First-principles data

Task: estimate the Boltzmann equation in r2SCAN result for delafossite CuAlO2 (R-3m, No. 166) (temperature: 500).
Answer: average κ_L at 500 K (BTE, r2SCAN) 31.55 W/(m K), smallest eigenvalue of the κ_L tensor at 500 K (r2SCAN-BTE) 29.52 W/(m K), ratio of maximum to minimum directional lattice thermal conductivity at 500 K from the Boltzmann transport equation with the r2SCAN functional 1.21, average phonon linewidth-to-frequency ratio at 500 K from the Boltzmann transport equation with r2SCAN 4.07 % and proportion of κ_L due to wave-like phonon tunnelling at 500 K (Boltzmann equation, r2SCAN) 0.87 %